First-principles data

Cu$_3$AsSe$_4$ (space group Pc, #7) / PBEsol+D3(BJ) / calculated VBM–CBM gap: 0.00 eV; vs observed: Cu3AsSe4 (I-42m): band gap = 0.88 eV (298 K)
Ca$_3$GeO$_5$ (space group P$\bar{4}$3m, #215), same cell size and shape as Sr$_3$GeO$_5$ / RS-DDH / calculated VBM–CBM gap: 4.58 eV
strontium gold antimonide (Sr$_4$Au$_3$Sb) (space group I4/mmm, #139) / rev-vdW-DF2 / calculated VBM–CBM gap: 0.00 eV
quaternary Heusler SnCoRhMn / SOGGA11 / calculated VBM–CBM gap: 0.00 eV
lutetium scandium niobium silicide (LuScNb$_2$Si$_2$) (space group Pmma, #51) / HSE06 / calculated VBM–CBM gap: 0.00 eV
CaSc2O4 (space group Pnma), +5.4% shear strain between [100] and [010] / PBEsol / calculated VBM–CBM gap: 3.44 eV
Lu$_2$TeS (space group R$\bar{3}$m, #166) / HISS / calculated VBM–CBM gap: 0.00 eV
plattnerite (PbO$_2$), (110) in-plane biaxial strain of +1%, no out-of-plane cell relaxation / HSE06 / calculated VBM–CBM gap: 0.00 eV; vs observed: unstrained PbO2 (β, P42/mnm): optical gap = 1.7 eV